DFT results

Fr2Ga2Bi2O (space group C2/m) was studied in HSE, where its average distance from the Bi site to its 3 nearest neighbors equals 2.844 Å. Y3Bi5O4 (space group C2) was studied in r²SCAN, where its average distance from the Bi site to its 3 nearest neighbors equals 3.052 Å.